Computed values

| crystal | symmetry | case | theory | remark | result |
|---|---|---|---|---|---|
| Ca2PbI6 | P-31m | neutral I vacancy (VI), 27-atom cell, from the pure elements | LDA | - | formation enthalpy 3.65 eV |
| NbRh2Al | - | thin (110)-oriented layer, about 8 Å thick | HISS | - | electron work function 4.57 eV |
| Fe5B2 (100) | Cmmm | 7.2 Å film | AM05 | - | DOS within ~0.2 eV of EF 0.863 states/eV per atom; DOS spin polarization near EF -43.59 %; maximum local spin moment 3.033 μB |
| Ti3SnC | Cmcm | - | r2SCAN+SOC | - | DOS within ~0.4 eV of EF 0.638 states/eV per atom |
| ScCo2Ga3 | Cmcm | - | r2SCAN | - | computed VBM–CBM gap 0.00 eV |
| LaCu2Zn4 | I4/mmm | - | HSE12s | - | DOS within ~0.4 eV of EF 0.284 states/eV per atom |
| HfTaMnAu9 | I4/mmm | - | LDA | - | DOS within ~0.4 eV of EF 0.978 states/eV per atom; DOS spin polarization near EF -16.82 %; maximum local spin moment 4.149 μB |
| Ti2Ru2NiAl | P3m1 | neutral Ru vacancy (next to 3 Al, 3 Ni, 3 Ru and 5 Ti), 36-atom cell, from the pure elements | r2SCAN+rVV10+SOC | doubtful: it includes the strain energy of another functional's geometry | formation enthalpy 1.73 eV |
| YCu6Ge2 | P4/mmm | Ga substituting for Ge, 1 in 8 | r2SCAN | - | DOS within ~0.4 eV of EF 0.308 states/eV per atom |
| 6H-BaFeO3 | P63/mmc | neutral O vacancy (site 1 of 2), 30-atom cell | HSE06 | - | DOS within ~0.4 eV of EF 0.007 states/eV per atom; total spin magnetic moment of the cell 22 μB; maximum local spin moment 4.047 μB |
| TlHfS2Cl | P21/m | - | MACE-MPA-0 (machine-learned potential) | without LO-TO splitting | highest phonon wavenumber at q = 0 (without LO–TO splitting) 321 cm-1 |
| Zr4GaPN2 | P-6m2 | substitutional O impurity at the N site (ON), 1 in 8 | PBEsol | - | DOS within ~0.4 eV of EF 0.330 states/eV per atom |